With rSCAN, we obtain for AgScSe$_2$ (silver scandium selenide) (space group P4/mmm, #123) a density of states within about 0.2 eV of the Fermi level of 0.318 states/eV per atom and a mean Fermi velocity of 4.913 10⁵ m/s.

With PW91, we obtain for Si1 Ta1 (space group I$\bar{4}$m2, #119) (same cell size and shape as SiGa) a density of states within about 0.2 eV of the Fermi level of 0.612 states/eV per atom.

Calculations on SnNbGe$_2$ (tin niobium germanide) (space group P$\bar{4}$m2, #115) with vdW-DF-cx yield a density of states within about 0.2 eV of the Fermi level of 0.770 states/eV per atom and a mean Fermi velocity of 3.436 10⁵ m/s.

Calculations on B1 N2 Sb1 (space group P$\bar{6}$m2, #187) (same cell size and shape as AlBN$_2$) with rVV10 yield a density of states within about 0.2 eV of the Fermi level of 0.319 states/eV per atom.